## polar orthorhombic hafnia (Pca2_1, No. 29), Ti_Hf-H_i associate, charge -2, spin 1/2, about C1 symmetry, nucleus: Hf with 7 O at 2.05 to 2.29 Å, 3.39 Å from the atom with the most spin
DD-PBE0 on HSE06 geometries results
remark: hardly checked against measurements for such a metal; the electron may be partly the host's own; the isotropic part lacks core polarization
isotropic hyperfine coupling constant of ¹⁷⁷Hf: 5.96 MHz
axial part (A∥ − A_iso)/2 of the ¹⁷⁷Hf hyperfine tensor: 0.23 MHz